Computed values

compound & symmetry & case & functional & net spin on the atom (in its Voronoi cell) [electrons] \\
\hline
diamond cubic Si & Fd$\bar{3}$m & molybdenum substitutional (Mo$_\text{Si}$), charge -1, spin 1/2, about D2d symmetry, nucleus: Si with 4 Si at 2.35 to 2.36 Å, 4.51 Å from the atom with the most spin, mean of 8 alike & DD-PBE0 on HSE06 geometries & 0.000 \\